Calculated properties

- KFeZr2O6 (P4/mmm, no. 123): PBEsol density of states at the Fermi level 0.248 states/eV per atom, spin polarisation near the Fermi level -100 %, largest spin moment on one atom 3.786 μB
- AuAgHg2 (Pmm2, no. 25), -0.75% biaxial strain in the (001) plane: PBEsol density of states at the Fermi level 0.331 states/eV per atom, mean in-plane stress, positive in tension -0.679 GPa
- Li2PdAl (F-43m): WC density of states at the Fermi level 0.377 states/eV per atom, mean Fermi velocity 8.363 10⁵ m/s
- WMn (Cmmm, no. 65), +2.25% shear strain between [100] and [001]: PBE density of states at the Fermi level 0.832 states/eV per atom, mean Fermi velocity 4.511 10⁵ m/s, spin polarisation near the Fermi level 38.14 %, largest spin moment on one atom 1.565 μB, energy relative to the unstrained cell 2.704 meV/atom, shear stress 2.756 GPa
- CoRuSi2Ge2 (R-3m, no. 166), on the lattice of CoNiSi2Ge2: PBEsol density of states at the Fermi level 0.496 states/eV per atom
- PbSn9 (C2, no. 5), at 4 GPa: r2SCAN density of states at the Fermi level 0.361 states/eV per atom
- Ga2SbBi (R3m, no. 160), on the lattice of Al2SbBi: PBEsol density of states at the Fermi level 0.041 states/eV per atom
- NbAl2 (Fddd): PBE density of states at the Fermi level 1.098 states/eV per atom
- HfCl3 (P-31m, no. 162): LDA density of states at the Fermi level 0.643 states/eV per atom
- TlInAsBr (Fmmm, no. 69), -2% biaxial strain in the (100) plane: PBE density of states at the Fermi level 0.223 states/eV per atom, energy relative to the unstrained cell 2.637 meV/atom, mean in-plane stress, positive in tension -0.683 GPa
- NbMoSe3S (P3m1, no. 156), +3% biaxial strain in the (0001) plane, other dimensions held: r2SCAN+rVV10 density of states at the Fermi level 0.521 states/eV per atom
- Sn2GeTe3S2Se (P3m1), on the lattice of Sn2PtTe3S2Se: r2SCAN+rVV10 density of states at the Fermi level 0.391 states/eV per atom